Y4As3Sb (Cmmm, orthorhombic) by SCAN -> density of states within about 0.4 eV of the Fermi level 0.104 states/eV per atom
TiPdZnAl (F-43m, cubic), neutral antisite Pd on the Zn sublattice, 32-atom cell by DFT (r2SCAN) -> density of states within about 0.4 eV of the Fermi level 0.471 states/eV per atom
AuCu3 (Pmmm, orthorhombic), substitutional Li on the Au site, 1 in 8 by DFT (r2SCAN) -> density of states within about 0.4 eV of the Fermi level 0.279 states/eV per atom
Ca5Bi3 (P63/mcm), Ge substituting for Bi, 1 in 12 by DFT (r2SCAN) -> density of states within about 0.4 eV of the Fermi level 0.255 states/eV per atom
Y3AgIn5 (P31m, trigonal), neutral In vacancy defect (9-fold site), 27-atom cell by r²SCAN+SOC -> density of states within about 0.4 eV of the Fermi level 0.435 states/eV per atom
Ru2Co3NiAl6 (Pmmm, orthorhombic) by HSEsol -> density of states within about 0.4 eV of the Fermi level 0.205 states/eV per atom
RhGe4 (P3121) by DFT-PBEsol -> density of states within about 0.4 eV of the Fermi level 0.282 states/eV per atom
Hf3Ta2S3Se7 (P3m1, trigonal), neutral Ta vacancy defect (site 2 of 2), 45-atom cell by r²SCAN+D3(BJ) -> density of states within about 0.4 eV of the Fermi level 0.229 states/eV per atom